r2SCAN ΔSCF gives the (Hf_Zr–O_i) defect complex in monoclinic ZrO2 [P21/c, monoclinic] (charge -2, atom: Hf with 7 O at 2.04 to 2.33 Å, part of the defect) (remark: such values missed their lab check, which had only other elements; the frozen core may make Hf's shifts 10 to 20% too large) a Hf 4f BE shift referenced to the hafnium-on-zirconium defect with charge 0 of -0.36 eV, an initial-state contribution to the Hf 4f core-level shift relative to substitutional Hf on the Zr site in charge state 0 of -0.33 eV and a Hf 4f XPS shift due to final-state effects (referenced to hafnium substituting for zirconium in the 0 charge state) of -0.03 eV.

HSE06 ΔSCF predicts that a Hf atom (bonded to 5 O at 1.98 to 2.15 Å; 2.0 Å from the defect's centre; 0.2 Å into the amorphous SiO2 from the SiO2/HfO2 interface nearest the channel's upper face) at an O vacancy (charge 0; 1.5 Å into the amorphous HfO2 from the SiO2/HfO2 interface nearest the channel's upper face) in a stack of HfO2/SiO2 bilayer on (110) silicon (remark: atoms' shifts narrowly missed their lab check; one small model of the interface; without the defect, a final state kept from drawing electrons into an empty level; a final state kept from drawing electrons into an empty level; the frozen core made Hf's shifts 21% too large in test molecules) has a Hf 4f CLS vs. the same atom with the defect absent of -0.64 eV.

r2SCAN ΔSCF predicts that La on Hf's site next to a vacancy of O in HfZrO4 [Pc] (polar orthorhombic phase, Hf and Zr in alternate (001) planes, charge -3, on the O site with 2 Hf at 2.04 to 2.13 Å and 1 Zr at 2.17 Å, atom: Hf with 6 O at 2.07 to 2.30 Å, 2.1 Å from the defect) (remark: such values missed their lab check, which had only other elements; the frozen core may make Hf's shifts 10 to 20% too large) has a Hf 4f core-level shift relative to the perfect crystal of -1.87 eV, an initial-state Hf 4f binding-energy shift with respect to the pristine crystal of -0.94 eV and a final-state contribution to the Hf 4f core-level shift relative to the perfect crystal of -0.93 eV.

HSE06 ΔSCF predicts that a Hf atom (bonded to 6 O at 1.94 to 2.22 Å; 2.4 Å from the defect's centre; 0.7 Å into the amorphous HfO2 from the interface) at an O vacancy (charge +2; 1.3 Å into the amorphous In2O3 from the interface) in a stack of a-HfO2-coated a-In2O3 (remark: atoms' shifts narrowly missed their lab check; one small model of the interface; includes a wider rearrangement of the stack; the frozen core made Hf's shifts 21% too large in test molecules) has a ΔBE(Hf 4f) vs. the interior mean of defect-free amorphous HfO2 of -0.22 eV.

r2SCAN ΔSCF gives the (Nb_Hf–V_O) defect complex in monoclinic HfO2 [P21/c, monoclinic] (charge +1, on the O site with 4 Hf at 2.14 to 2.25 Å, atom: Hf with 6 O at 2.04 to 2.20 Å, 2.2 Å from the defect) (remark: such values missed their lab check, which had only other elements; the frozen core may make Hf's shifts 10 to 20% too large) a Hf 4f core-level shift relative to the perfect crystal of -0.22 eV, an initial-state Hf 4f binding-energy shift with respect to the pristine crystal of 0.13 eV and a final-state contribution to the Hf 4f core-level shift relative to the perfect crystal of -0.35 eV.

PBEsol ΔSCF on HSE06 geometries gives a Hf atom (bonded to 6 O at 1.91 to 2.41 Å; 4.2 Å from the defect's centre; 4.1 Å into the amorphous HfO2 from the interface) at an O vacancy with added H (charge +3; 5.1 Å into the amorphous HfO2 from the interface) in a stack of a-HfO2-coated a-InGaZn4O7 (remark: atoms' shifts narrowly missed their lab check; one small model of the interface; includes a wider rearrangement of the stack; atoms move off their sites; the passivant doesn't stay bonded at the defect; the defect has rebonded away from its first site; the frozen core made Hf's shifts 21% too large in test molecules) a Hf 4f CLS vs. the same atom with the defect absent of 0.30 eV, a Hf 4f initial-state shift referenced to the same atom without the defect of 0.28 eV and a final-state (screening) contribution to the Hf 4f binding energy shift relative to the same atom in the defect-free structure of 0.02 eV.

LAK ΔSCF on r2SCAN geometries gives a Hf atom (bonded to 5 O at 1.99 to 2.41 Å and 1 Mo at 3.44 Å; 2.0 Å from the defect's centre; 2.6 Å into the monoclinic HfO2(010) from the electrode's outer plane) at an O vacancy (1.7 Å into the monoclinic HfO2(010) from the electrode's outer plane) in a stack of Mo(110)/m-HfO2(010)/Mo(110) stack with 5.6 extra O atoms per nm² (remark: atoms' shifts narrowly missed their lab check; one small model of the interface; without the defect, a final state screened by an electron from the metal, up to 1 eV under the poorly screened one; a final state screened by an electron from the metal, up to 1 eV under the poorly screened one; the frozen core made Hf's shifts 21% too large in test molecules) a Hf 4f CLS vs. the same atom with the defect absent of -0.16 eV.

r2SCAN ΔSCF on HSE06 geometries predicts that a Hf atom (bonded to 6 O at 1.99 to 2.23 Å; 4.7 Å from the defect's centre; 1.6 Å into the amorphous HfO2 from the interface) at an O vacancy with added H (charge +3; 1.2 Å into the amorphous HfO2 from the interface) in a stack of a-HfO2-coated a-Al2O3 (remark: atoms' shifts narrowly missed their lab check; one small model of the interface; includes a wider rearrangement of the stack; atoms move off their sites; the passivant doesn't stay bonded at the defect; the frozen core made Hf's shifts 21% too large in test molecules) has a ΔBE(Hf 4f) vs. the interior mean of defect-free amorphous HfO2 of 0.35 eV.

HSE06 ΔSCF on HSE06+D3(BJ) geometries gives a Hf atom (bonded to 4 O at 1.94 to 2.01 Å and 1 Se at 3.15 Å; 4.6 Å from the defect's centre; 1.4 Å into the amorphous HfO2 from the interface) at an O vacancy with added H (charge +3; 0.9 Å into the amorphous HfO2 from the interface) in a stack of 1L WSe2 covered by amorphous HfO2 (remark: atoms' shifts narrowly missed their lab check; one small model of the interface; includes a wider rearrangement of the stack; an unsure alignment; atoms move off their sites; the passivant doesn't stay bonded at the defect; the frozen core made Hf's shifts 21% too large in test molecules) a ΔBE(Hf 4f) vs. the interior mean of defect-free amorphous HfO2 of 0.40 eV.

PBEsol ΔSCF on HSE06 geometries predicts that a Hf atom (bonded to 5 O at 1.89 to 2.17 Å; 2.9 Å from the defect's centre; 2.8 Å into the amorphous Hf0.5Zr0.5O2 from the SiO2/Hf0.5Zr0.5O2 interface nearest the channel's lower face) at interstitial H (charge +1; 4.9 Å into the amorphous Hf0.5Zr0.5O2 from the SiO2/Hf0.5Zr0.5O2 interface nearest the channel's upper face) in a stack of Hf0.5Zr0.5O2/SiO2 bilayer on (001) silicon (remark: atoms' shifts narrowly missed their lab check; one small model of the interface; a final state kept from drawing electrons into an empty level; the frozen core made Hf's shifts 21% too large in test molecules) has a ΔBE(Hf 4f) vs. the interior mean of defect-free amorphous Hf0.5Zr0.5O2 of 0.12 eV, a Hf 4f core-level shift in the initial-state approximation, relative to the average for atoms inside the amorphous Hf0.5Zr0.5O2 in the absence of the defect of -0.02 eV and a Hf 4f CLS, screening part (ref. mean line inside defect-free a-Hf0.5Zr0.5O2) of 0.14 eV.

r2SCAN ΔSCF on HSE06 geometries gives a Hf atom (bonded to 5 O at 1.96 to 2.17 Å; 1.9 Å from the defect's centre; 1.7 Å into the monoclinic HfO2 from the interface) at an O vacancy (charge +1; spin moment 1 μB; 0.8 Å into the monoclinic HfO2 from the interface) in a stack of m-HfO2(001) on a-SiO2 (remark: atoms' shifts narrowly missed their lab check; one small model of the interface; the mean of any spin-split line; the frozen core made Hf's shifts 21% too large in test molecules) a Hf 4f CLS vs. the same atom with the defect absent of 0.54 eV.